Simulation summary

Within hybrid DFT (HSE06), CdZnTiSe4 (I-4) is found to have a mass per unit volume of 4.784 g/cm^3, an average nearest-neighbour interatomic distance of 2.442 Å, a lattice constant a of 5.793 Å, a lattice parameter c of 11.20 Å and an avg. NN distance at the Ti site (4 neighbors) of 2.391 Å.

SiAsH6F (R3m) was studied in HSE06+D3, where its mass per unit volume equals 1.559 g/cm^3, its average nearest-neighbour interatomic distance equals 1.519 Å, its lattice constant a equals 5.202 Å, its lattice parameter c equals 17.46 Å and its avg. NN distance at the As site (3 neighbors) equals 1.556 Å.

Within DFT (r2SCAN), Al3CoNb2 (#166) is found to have a mass per unit volume of 6.124 g/cm^3, an average nearest-neighbour interatomic distance of 2.584 Å, a lattice constant a of 5.107 Å, a lattice parameter c of 11.73 Å and an avg. NN distance at the Co site (6 neighbors) of 2.448 Å.

Within DFT (r2SCAN), ordered Sr0.5Ca0.5CuAl3 (#38) is found to have a mass per unit volume of 3.534 g/cm^3, an average nearest-neighbour interatomic distance of 2.630 Å, a lattice constant a of 5.947 Å, a unit-cell edge length b of 5.943 Å, a lattice parameter c of 11.08 Å and an avg. NN distance at the Cu site (5 neighbors) of 2.501 Å.

Within DFT (r2SCAN), HfAg3NaTe4 (#215) is found to have a mass per unit volume of 5.870 g/cm^3, an average nearest-neighbour interatomic distance of 2.796 Å, a lattice constant a of 6.641 Å and an avg. NN distance at the Hf site (4 neighbors) of 2.731 Å.

Within DFT (r2SCAN), ordered In0.75Al0.25P (#8) is found to have a mass per unit volume of 4.233 g/cm^3, an average nearest-neighbour interatomic distance of 2.460 Å, a lattice constant a of 15.18 Å, a unit-cell edge length b of 4.085 Å, a lattice parameter c of 7.078 Å and a β (conventional cell) of 117.7 degrees.

Within DFT (r2SCAN), NiCu15 (P-6m2) is found to have a mass per unit volume of 9.229 g/cm^3, an average nearest-neighbour interatomic distance of 2.515 Å, a lattice constant a of 5.041 Å, a lattice parameter c of 8.273 Å and an avg. NN distance at the Ni site (12 neighbors) of 2.519 Å.

Within DFT (r2SCAN), Ga8N3Sb5 (#156) is found to have a mass per unit volume of 5.725 g/cm^3, an average nearest-neighbour interatomic distance of 2.285 Å, a lattice constant a of 3.968 Å, a lattice parameter c of 25.71 Å and an avg. NN distance at the N site (4 neighbors) of 2.216 Å.

Within hybrid DFT (HSE06), AlSbO4 (#63) is found to have a mass per unit volume of 5.069 g/cm^3, an average nearest-neighbour interatomic distance of 1.861 Å, a lattice constant a of 5.410 Å, a unit-cell edge length b of 8.645 Å, a lattice parameter c of 5.961 Å and an avg. NN distance at the Sb site (4 neighbors) of 1.884 Å.

Ni6BBi2 (#225) was studied in DFT (r2SCAN), where its mass per unit volume equals 11.06 g/cm^3, its average nearest-neighbour interatomic distance equals 2.144 Å, its lattice constant a equals 7.769 Å and its mean first-shell distance at the Ni site equals 1.971 Å.

Within DFT (r2SCAN), HfSi6C3Ge4 (#160) is found to have a mass per unit volume of 4.690 g/cm^3, an average nearest-neighbour interatomic distance of 2.105 Å, a lattice constant a of 3.606 Å, a lattice parameter c of 63.54 Å and an avg. NN distance at the Hf site (3 neighbors) of 2.170 Å.

Within DFT (r2SCAN), AlTiLa2Se6 (#225) is found to have a mass per unit volume of 5.710 g/cm^3, an average nearest-neighbour interatomic distance of 2.654 Å, a lattice constant a of 9.870 Å and an avg. NN distance at the Ti site (6 neighbors) of 2.497 Å.

Within DFT (r2SCAN), RuTiSc (#189) is found to have a mass per unit volume of 6.043 g/cm^3, an average nearest-neighbour interatomic distance of 2.600 Å, a lattice constant a of 6.518 Å, a lattice parameter c of 4.345 Å and a mean first-shell distance at the Ru site of 2.633 Å.

Within DFT (r2SCAN), Al2Mg2O5 (#194) is found to have a mass per unit volume of 3.329 g/cm^3, an average nearest-neighbour interatomic distance of 1.906 Å, a lattice constant a of 3.110 Å, a lattice parameter c of 21.75 Å and a mean first-shell distance at the Al site of 1.934 Å.

PdAg2Ba (#63) was studied in DFT (r2SCAN), where its mass per unit volume equals 7.651 g/cm^3, its average nearest-neighbour interatomic distance equals 2.831 Å, its lattice constant a equals 4.524 Å, its unit-cell edge length b equals 11.04 Å, its lattice parameter c equals 7.986 Å and its avg. NN distance at the Ag site (6 neighbors) equals 2.881 Å.

ordered Co3Al2.5Ga1.5 (#6) (Pm ordered phase, 50% dissimilar pairs) was studied in DFT (r2SCAN), where its mass per unit volume equals 6.529 g/cm^3, its average nearest-neighbour interatomic distance equals 2.405 Å, its lattice constant a equals 6.816 Å, its unit-cell edge length b equals 3.996 Å, its lattice parameter c equals 6.925 Å and its β (conventional cell) equals 109.8 degrees.

Ba3N (Cmme) was studied in DFT (r2SCAN), where its mass per unit volume equals 3.998 g/cm^3, its average nearest-neighbour interatomic distance equals 2.941 Å, its lattice constant a equals 7.040 Å, its unit-cell edge length b equals 23.10 Å and its avg. NN distance at the N site (4 neighbors) equals 2.564 Å.

HfSeI2 (#160) was studied in hybrid DFT (HSE06), where its mass per unit volume equals 5.656 g/cm^3, its average nearest-neighbour interatomic distance equals 2.737 Å, its lattice constant a equals 5.136 Å, its lattice parameter c equals 19.71 Å and its avg. NN distance at the I site (6 neighbors) equals 3.321 Å.

Within DFT (r2SCAN), PtBa4SeI2 (#10) is found to have a mass per unit volume of 5.513 g/cm^3, an average nearest-neighbour interatomic distance of 3.252 Å, a lattice constant a of 8.264 Å, a unit-cell edge length b of 4.659 Å, a lattice parameter c of 8.769 Å and a β (conventional cell) of 106.0 degrees.

Within DFT (r2SCAN), Nb3WC2N2 (#156) is found to have a mass per unit volume of 9.772 g/cm^3, an average nearest-neighbour interatomic distance of 2.200 Å, a lattice constant a of 2.965 Å, a lattice parameter c of 11.48 Å and an avg. NN distance at the W site (6 neighbors) of 2.182 Å.

Al3Cd2 (#164) was studied in DFT (r2SCAN), where its mass per unit volume equals 4.769 g/cm^3, its average nearest-neighbour interatomic distance equals 2.770 Å, its lattice constant a equals 4.407 Å, its lattice parameter c equals 6.330 Å and its avg. NN distance at the Cd site (8 neighbors) equals 2.887 Å.

Within DFT (r2SCAN), PbO (#225) is found to have a mass per unit volume of 10.43 g/cm^3, an average nearest-neighbour interatomic distance of 2.610 Å, a lattice constant a of 5.219 Å and an avg. NN distance at the Pb site (6 neighbors) of 2.610 Å. Experiment gives PbO (phase not stated) a density of 9.5 g/cm³ (293 K).

Within DFT (r2SCAN), Zn3N2 (#12) is found to have a mass per unit volume of 6.756 g/cm^3, an average nearest-neighbour interatomic distance of 2.036 Å, a lattice constant a of 13.47 Å, a unit-cell edge length b of 3.183 Å, a lattice parameter c of 7.910 Å and a β (conventional cell) of 102.9 degrees. In experiments on Zn3N2 (cubic D5_3 type, Ia-3), the density is 6.22 g/cm³.

Within rVV10, ZnTe (P4/nmm) is found to have a mass per unit volume of 5.681 g/cm^3, an average nearest-neighbour interatomic distance of 2.750 Å, a lattice constant a of 4.333 Å, a lattice parameter c of 6.008 Å and an avg. NN distance at the Zn site (8 neighbors) of 2.907 Å. When ZnTe (zincblende, F-43m) is measured, the density is 5.7 g/cm³.